DFT-r2SCAN gives S substituting for N at the I2 intrinsic stacking fault on (0001) in gallium(III) nitride (GaN) (#186) (in the q = +1 charge state) (remark: not checked against measurements) a dopant segregation energy at the site closest to the fault plane, taken from the side of the polar fault with the lower dopant energy, negative values meaning segregation is favored of 0.013 eV and a dopant segregation energy at the most favorable site near the fault, taken from the side of the polar fault with the lower dopant energy, negative values meaning segregation is favored of -0.017 eV.
HSE06 on r²SCAN geometries predicts that an O atom (bonded to 2 In and 2 Zn; to 3 In and 1 Zn without the defect; 1.59 Å from the defect) at an O vacancy holding one H (charge +1; as H on metal; the missing O was bonded to 3 In and 1 Zn; nearest metals Zn at 1.6 Å, In at 2.1 Å, In at 2.6 Å, Zn at 3.0 Å and In at 3.0 Å) in amorphous In-Ga-Zn oxide (In:Ga:Zn = 5:1:3) (remark: such values missed their lab check; a learned potential made the glass) has a ¹⁷O quadrupole coupling constant (C_Q) of 4.40 MHz.
transition-state theory on ωB97M-V//r²SCAN+rVV10 predicts that the reaction SiH2Cl* + H* → SiH2* + HCl(g) (elimination from an adsorbed fragment; the group's Cl leaves with the other site's H, and its Si atom bonds to that site) at two neighbouring rebonded atoms at a step's foot (Si-SiH2Cl and Si-H) on otherwise H-covered Si(001)-2×1 with rebonded SB steps (4.73 nm² cell) (remark: not checked against measurements) has a log10 of the rate coefficient for crossing the barrier, in s⁻¹, at 400 °C of -9.7, a log10 of the rate coefficient for crossing the barrier, in s⁻¹, at 600 °C of -4.5, a log10 of the rate coefficient for crossing the barrier, in s⁻¹, at 800 °C of -1.2 and a log10 of the rate coefficient for crossing the barrier, in s⁻¹, at 1000 °C of 1.1.
transition-state theory on rev-vdW-DF2//r²SCAN+rVV10 gives the reaction [C2F3O2]* + Hf(NMe2)4 → NMe2* + [C2F3O2]Hf(NMe2)3 (Hf(NMe2)4 = tetrakis(dimethylamido)hafnium) at a full inhibitor layer of CF3COOH (bound by CF3COOH + NH2* → C2O2F3* + NH3; 3.4 per nm²) on a-Si3N4 with 4.3 NH2/nm² and 4.3 NH/nm² (surface cell area 1.16 nm², p = 10 Pa) (remark: not checked against measurements; an unconfirmed saddle; its edge-sharing tetrahedra may be unusually reactive; one patch of a glass that a learned potential made; the slab has a lower form; with estimated vibrations) a log10 of the forward rate constant from the adsorbed state (s⁻¹) at 250 °C of -17.3.
DFT-HSE06 gives a Si dangling bond (backed by three O) near the interface of SiO2 on Si(001) (model 2) (2.6 Å into the amorphous SiO2 from interface 1) (remark: one site in one model; this method missed its lab check) a 29Si isotropic hyperfine interaction at the main spin-bearing atom, charge state 0 of -1140.9 MHz.
DFT-PBEsol predicts that Sc at the Σ7 (21-30)[0001] STGB of Ru (hcp) (solute concentration per unit boundary area: 1.64 nm⁻²) (remark: the same calculation in r2SCAN missed its lab check) has a minimum segregation energy over all sites, relative to the most stable bulk Ru site (negative if bound) of -2.11 eV.
ωB97M-V/SMD//B3LYP-D4 predicts that In-O bond breaking by HCl(aq) in In2O3 modeled as an In(OH)2(H2O)-OIn(OH)2(H2O) cluster (1 M pre-complexed etchant, +3 explicit H2O, new metal-ligand bond forms first) (remark: this method missed its lab check; includes the metal's uptake of water; the metal may hold too few waters; forms with a further bridge, which can be much lower, were left out) has a reactant-complex free energy at 25 °C, referenced to the free reactants of -83.5 kJ/mol, a ΔG‡(TS1) vs. separated reactants (In–Cl formation, 25 °C) of -69.4 kJ/mol, a relative Gibbs energy ΔG of the intermediate (bond uncleaved, incoming non-water group bound to the metal, 25 °C, separated reactants as zero) of -109.6 kJ/mol, a Gibbs energy of the In–O cleavage/H-transfer transition state TS2 at 25 °C relative to the reactants at infinite separation of -73.0 kJ/mol and a free energy of the product complex with respect to the isolated reactants at 25 °C of -80.1 kJ/mol.
HSE06 (partly with r²SCAN force constants) + T-matrix and Boltzmann transport predicts that Sr at the Si position (SrSi) in 4H-silicon carbide (polytype 4H, cubic (k) Si site, charge state -2, direction-averaged, carrier scattering of phonons omitted) (remark: the same calculation in r2SCAN missed its lab check on dopants that give free carriers; the defect's scattering is probably a little low; may not be converged in the phonon mesh; from a small supercell, whose images affect the defect strongly) has a defect concentration giving Δκ_L/κ_L,0 = −10% at 300 K of 1.7e+18 cm⁻³ and a defect concentration giving Δκ_L/κ_L,0 = −50% at 300 K of 3.2e+19 cm⁻³.
r²SCAN+rVV10//rev-vdW-DF2 predicts that CH2CHC* → CHCHC* + H* on Mo(110) (remark: not checked against measurements) has a ΔE_r (each adsorbed species calculated separately) of -0.59 eV.
binary-encounter-Bethe (BEB) theory on Hartree-Fock orbitals with an ωB97M-V threshold predicts that gaseous MnI(CO)5 (name: pentacarbonyliodomanganese) (remark: not checked against measurements; its ionization threshold is unsure; Hartree-Fock's electronic state may differ from DFT's) has a total ionization cross section at an incident electron energy of 70 eV of 19.9 Å², a total ionization cross section at an incident electron energy of 100 eV of 20.0 Å², a total ionization cross section at an incident electron energy of 200 eV of 16.9 Å², a total ionization cross section at an incident electron energy of 500 eV of 10.5 Å² and a total ionization cross section at an incident electron energy of 1000 eV of 6.53 Å².
r²SCAN+rVV10 predicts that the reaction Si2H6(g) + H* → Si2H5* + H2(g) (exchange with a surface group; the molecule's Si atom gives one of its own H atoms to the leaving group, and takes the surface's) at a surface Ge atom next to Si on H-covered Si(001)-2×1 (2.36 nm² surface cell) has a lower-bound estimate of the transition structure's imaginary frequency of 879 cm^-1.
r²SCAN+rVV10 predicts that a substrate-free ZrO2 film 8 cation layers thick, cut parallel to the (112) plane of the tetragonal P42/nmc crystal (indices based on a 3.6 × 3.6 × 5.2 Å unit cell, F substituted for 3 O per 37 Å² on each face, 2 F per O removed) (remark: not checked against measurements; it may have no barrier to the lower form; only metastable) has a deviation of the cation interplanar spacing d_1,2 from its bulk value (planes indexed from the surface, averaged over the two film surfaces) of -4.5 %, a deviation of the cation interplanar spacing d_2,3 from its bulk value (planes indexed from the surface, averaged over the two film surfaces) of 8.5 %, a deviation of the cation interplanar spacing d_3,4 from its bulk value (planes indexed from the surface, averaged over the two film surfaces) of -0.1 % and a deviation of the cation interplanar spacing d_4,5 from its bulk value (planes indexed from the surface, averaged over the two film surfaces) of 0.4 %.
DFT-HSE06 predicts that vacant O site in a stack of (010)-oriented monoclinic HfO2 between TiN(001) contacts with 3.7×10¹⁴ more O atoms per cm² (interface #1, 9.6 Å from the electrode's outermost atomic layer, in the monoclinic phase of HfO2, CN = 4 (Hf), 9.4×10¹³/cm²) (remark: one site in one model) has a defect charge state q at the Fermi level of the electrode of 0.00 e, a Bader electrons gained by the electrode from the defect of 0.00 and a shortest Hf···Hf distance across the vacancy site of 3.38 Å.
rev-vdW-DF2 gives W(110) with adsorbed CHCCHCHC a shortest interfacial C–W bond, adsorbate C to surface W of 2.03 Å, a d_max(C-C) within the adsorbate of 1.44 Å and a length of the longest C-H bond within the adsorbed species of 1.10 Å.
rev-vdW-DF2 predicts that Zr substituting for one Si atom in the outermost atomic layer of Si-terminated NiSi2(111) (remark: this method missed its lab check on pure metals) has an energy to replace one silicon atom with zirconium using the elemental solids as reservoirs of 0.22 eV and an energy change on moving the impurity to this site from an equivalent site 4.6 Å below the surface of 0.12 eV.
DFT-r2SCAN predicts that carbon incorporated interstitially at the asymmetric Σ75 (3 -4 0)/(2 -11 10) interface between CsCl-type RuAl grains misoriented by 52.2° (site at rank 65 of 125 in descending stability according to a machine-learned interatomic potential, solute atoms per area 0.75 nm⁻²) has a minimum C–Ru separation of 1.97 Å, a net atomic charge of the C solute from Bader analysis of -1.86 e and a C solute Voronoi volume of 8.1 Å³.
PBEsol on HSE06 geometries gives a vacancy of O next to a vacancy of Zn in wurtzite ZnO (P63mc) (charge +2, spin 1, about Cs symmetry, nucleus: Zn with 4 O at 1.90 to 2.00 Å, 4.69 Å from the atom with the most spin) (remark: the isotropic part lacks core polarization) a ⁶⁷Zn isotropic hyperfine interaction A_iso of -3.17 MHz and a ⁶⁷Zn dipolar hyperfine coupling T (A∥ = a_iso + 2T) of 0.82 MHz.
DFT-PBEsol predicts that Mn-doped, O-deficient tetragonal ZrO2 (P42/nmc) with Mn on 6.25% of cation sites and compensating vacancies on 3.12% of O sites (stress-free, Zr30Mn2O62 SQS supercell, one configuration) (remark: the same calculation in r2SCAN+rVV10 missed its lab check) has a relative energy with respect to the ferroelectric Pca2_1 phase of -8.4 meV per formula unit.
DFT-r2SCAN gives an O atom (bonded to 1 In, 1 Ga and 1 Zn; 3.59 Å from the defect) at an O vacancy (charge 0; the missing O was bonded to 1 In and 2 Zn; nearest metals In at 1.8 Å, Zn at 1.8 Å, Zn at 2.2 Å, Zn at 2.8 Å and In at 3.4 Å) in amorphous mixed oxide of indium, gallium and zinc in the atomic proportions 1:1:2 (remark: such values missed their lab check; a learned potential made the glass) a ¹⁷O quadrupole coupling constant (C_Q) of 4.42 MHz and a η (EFG) of 0.40.
r²SCAN on HSE06 geometries predicts that the vacancy-vacancy pair (VO–VO) in monoclinic hafnium dioxide (charge +1, spin 1/2, on the O site with 4 Hf at a mean 2.20 Å and the O site with 3 Hf at a mean 2.08 Å, about C1 symmetry, nucleus: Hf with 6 O at 2.03 to 2.23 Å, 5.19 Å from the atom with the most spin) has a Voronoi spin population of the atom of 0.034 electrons.
DFT-PBEsol predicts that a single rhodium atom adsorbed on the aluminum-terminated (210) face of RhAl in the CsCl structure (bulk-truncated surface, most stable termination) (remark: the same calculation in r2SCAN missed its lab check on pure metals' adatoms) has a migration energy E_m for motion along [001] of 1.48 eV and a diffusion activation energy parallel to [001], including the defect formation energy, for the stoichiometric crystal at 300 °C of 2.16 eV.
ωB97M-V//ωB97X-D3(BJ) predicts that gaseous ZnCpEt (name: (cyclopentadienyl)(ethyl)zinc) (remark: not checked against measurements) has a vertical ionization potential of 8.56 eV and a first adiabatic ionization energy (cation relaxes to a rearranged structure) of 8.13 eV.
r²SCAN ΔSCF predicts that a Ga atom (with a share of the trapped electrons; neighbours O at 1.86, 1.88 and 1.92 Å; nearest metal Ga at 2.41 Å; 4.73 Å from the defect) at interstitial H (charge -1; as a hydroxyl; nearest metals Ga at 2.4 Å, Ga at 2.5 Å, Ga at 2.5 Å, Ga at 2.6 Å and Ga at 2.9 Å) in glassy Ga2O3 (remark: not checked against measurements; a learned potential made the glass; metals trap two of the electrons, and in HSE06 such forms are almost never as stable as charge +1; without the cell's charged background, about 0.2 eV higher per unit of positive charge) has a Ga 2p chemical shift in binding energy, referenced to the average of all Ga sites in the defect-free film of -0.28 eV.
LAK on r²SCAN geometries gives an O atom (bonded to 4 In; 2.76 Å from the defect) at an O vacancy (charge +2; the missing O was bonded to 3 In; nearest metals In at 1.9 Å, In at 2.3 Å, In at 2.4 Å, In at 3.1 Å and Ga at 3.2 Å) in amorphous In-Ga oxide (In:Ga = 1:1) (remark: such values missed their lab check; a learned potential made the glass) a ¹⁷O quadrupole coupling constant (C_Q) of 1.58 MHz.